mBEEF run on MgScIrNi (F-43m), fixed MgScIrRh cell finished: net spin moment = 0.1 μ_B/atom
PBEsol run on SrAuAg (P-6m2) finished: Debye temperature (elastic) = 167.1 K
OFR2 run on AgCuIn2Te4 (I-4), at 4 GPa finished: theoretical band gap = 0.5 eV
PBEsol run on PtAlGe (F-43m) (remark: doubtful) finished: DOS near EF (about ±0.4 eV) = 0.376 states/eV per atom